crystal & space group & case & functional & E$_{surf}$ [J/m²] \\
\hline
rhombohedral CaPdCuGa (11$\bar{2}$0) surface & R3m & 12.8 Å thick & PET-OMAD-S (machine-learned potential) & 1.1 \\